aminated monoclinic HfO2(001), with 3.8 bridging NH2 and 3.8 bridging OH per nm², reaction N-H* + Hf(NMe2)4 → N-Hf(NMe2)3* + HNMe2 (Hf(NMe2)4 = tetrakis(dimethylamido)hafnium), 1.06 nm² cell, gas at 10 Pa by transition-state theory on rev-vdW-DF2//r2SCAN+rVV10 (remark: this method missed its lab check on sticking probabilities; crowded by its periodic images; the slab has a lower form; with estimated vibrations) => log10 of the rate constant from the adsorbed state in s⁻¹ at 250 °C 9.4
bare W(110), reaction MoCp2H2 → MoH(C5H5)2* + H* (MoCp2H2 = bis(cyclopentadienyl)dihydridomolybdenum) at a full inhibitor layer of bis(dimethylamino)dimethylsilane (bound by SiMe2(NMe2)2 → SiC4H12N* + C2H6N*; 1.3 per nm²), 1.48 nm² cell, gas at 10 Pa by transition-state theory on rev-vdW-DF2//r2SCAN+rVV10 (remark: not checked against measurements; from a constrained structure, not a true saddle; the inhibitors move aside, over an unknown barrier; the top may be a constrained point on the way into the layer; with estimated vibrations) => log10 of the rate constant from the adsorbed state in s⁻¹ at 250 °C -6.9
amorphous SiO₂ with a methylated surface, used as a model of SiOCH, having 2.8 Si-CH₃ and 1.4 OH per square nanometer, reaction O-H* + Ru(tmm)(CO)3 → O-Ru(CO)3(tmm·H)* (Ru(tmm)(CO)3 = tricarbonyl(trimethylenemethane)ruthenium) at a full inhibitor layer of 1,3-diisopropylimidazol-2-ylidene (bound by IiPr + H* → C9H17N2*; 0.7 per nm²), surface cell area 1.45 nm², p = 10 Pa by transition-state theory on optB88-vdW//r2SCAN+rVV10 (remark: not checked against measurements; one patch of a glass that a learned potential made; the slab may have a lower form; with estimated vibrations) => log10 of the rate constant from the adsorbed state in s⁻¹ at 250 °C -12.1
bare Cu(111), reaction [C5H4N]* + Ru(chd)(CO)3 → [C5H4N]Ru(chd)(CO)2* + CO (Ru(chd)(CO)3 = tricarbonyl(1,3-cyclohexadiene)ruthenium) at a full inhibitor layer of pyridine (bound by pyridine → C5H4N* + ½ H2; 4.7 per nm²), less one molecule per cell,, 1.48 nm² cell, gas at 10 Pa by transition-state theory on rev-vdW-DF2//r2SCAN+rVV10 (remark: not checked against measurements; from a constrained structure, not a true saddle; with estimated vibrations) => log10 of the rate constant from the adsorbed state in s⁻¹ at 250 °C -18.1
amorphous WO3 with 4.1 OH per nm² (a model of tungsten's native oxide), carrying the product of O-H* + Ru(EtCp)(dmpd) → O-Ru(EtCp)* + Hdmpd, reaction Ru(EtCp)* + H2 → RuH(EtCp)* + H* (with that H on an atom that held the fragment), 1.46 nm² cell, gas at 10 Pa by transition-state theory on HSE06-D3(BJ)//r2SCAN+rVV10 (remark: not checked against measurements; its electronic state is in doubt; one patch of a glass that a learned potential made; the adsorbed and transition states count from slightly different forms of the surface; the precursor's own reaction is doubtful; the reference surface relaxed to a lower form) => log10 of the rate constant from the adsorbed state in s⁻¹ at 250 °C -0.5
4H-SiC(0001), with one H on each top Si atom, reaction Si-H* + MoCl5 → Si-MoCl4* + HCl, 0.98 nm² cell, gas at 10 Pa by transition-state theory on HSE06-D3(BJ)//r2SCAN+rVV10 (remark: r2SCAN+rVV10 missed its lab check on sticking probabilities; from a constrained structure, not a true saddle; on the hexagonally stacked one of this polytype's two terraces; with estimated vibrations) => log10 of the rate constant from the adsorbed state in s⁻¹ at 250 °C -2.4
clean TiN (100) facet, reaction Mo(CO)6 → Mo(CO)5* + CO* at a full inhibitor layer of methanethiol (bound by MeSH → CH3S* + ½ H2; 6.2 per nm²), less one molecule per cell,, surface cell area 1.78 nm², p = 10 Pa by transition-state theory on rev-vdW-DF2//r2SCAN+rVV10 (remark: not checked against measurements; with estimated vibrations) => log10 of the rate constant from the adsorbed state in s⁻¹ at 250 °C -4.7
bare (110) face of molybdenum, reaction Hf(MeCp)2Me2 → Hf(MeCp)2Me* + Me* (Hf(MeCp)2Me2 = dimethylbis(methylcyclopentadienyl)hafnium), surface cell area 1.12 nm², p = 10 Pa by transition-state theory on rev-vdW-DF2//r2SCAN+rVV10 (remark: this method missed its lab check on sticking probabilities; from a constrained structure, not a true saddle; the adsorbed molecule has a nearly broken bond; with estimated vibrations) => log10 of the rate constant from the adsorbed state in s⁻¹ at 250 °C 4.9
bare (0001) face of ruthenium, reaction [C4H9S]* + CoCp2 → C5H5* + [C4H9S]Co(C5H5) (CoCp2 = bis(cyclopentadienyl)cobalt) at a full inhibitor layer of butanethiol (bound by BuSH → C4H9S* + ½ H2; 5.7 per nm²), surface cell area 1.57 nm², p = 10 Pa by transition-state theory on optB88-vdW//r2SCAN+rVV10 (remark: not checked against measurements; from a constrained structure, not a true saddle; with estimated vibrations) => log10 of the rate constant from the adsorbed state in s⁻¹ at 250 °C -47.2
wurtzite CoO(0001) with 5.7 bridging OH per nm² (a model of cobalt's native oxide), reaction O-[C6H11]* + MoCl5 → O-MoCl4* + [C6H11]Cl* at a full inhibitor layer of 3-hexyne (bound by hexyne + H* → C6H11*; 2.8 per nm²), less one molecule per cell,, 1.40 nm² cell, gas at 10 Pa by transition-state theory on optB88-vdW//r2SCAN+rVV10 (remark: not checked against measurements; an unconfirmed saddle; its electronic state is in doubt; this method nearly closes the oxide's gap; with estimated vibrations) => log10 of the rate constant from the adsorbed state in s⁻¹ at 400 °C -4.2
amorphous MoO3 with 4.1 OH per nm² (a model of molybdenum's native oxide), reaction Ru(EtCp)(NC4H4) → C11H12NRu* + H* (by C-H scission; Ru(EtCp)(NC4H4) = (ethylcyclopentadienyl)(pyrrolyl)ruthenium), 1.46 nm² cell, gas at 10 Pa by transition-state theory on HSE06-D3(BJ)//r2SCAN+rVV10 (remark: r2SCAN+rVV10 missed its lab check on sticking probabilities; an upper limit; from a constrained structure, not a true saddle; its electronic state is in doubt; one patch of a glass that a learned potential made; with estimated vibrations) => log10 of the rate constant from the adsorbed state in s⁻¹ at 250 °C -21.2
OH-terminated amorphous Al₂O₃ (7.2 OH nm⁻²), reaction MoCl5 → MoCl4* + Cl* at a full inhibitor layer of octylphosphonic acid (bound by OctPO3H2 → OctPO3H2*; 4.5 per nm²), surface cell area 1.11 nm², p = 10 Pa by transition-state theory on optB88-vdW//r2SCAN+rVV10 (remark: not checked against measurements; from a constrained structure, not a true saddle; one patch of a glass that a learned potential made; the reference layer relaxed to a lower form; the slab has a lower form; with estimated vibrations) => log10 of the rate constant from the adsorbed state in s⁻¹ at 400 °C -26.7